Ti4CoRh (P4/mmm) / DFT (PBEsol) / formation energy: -0.47 eV per atom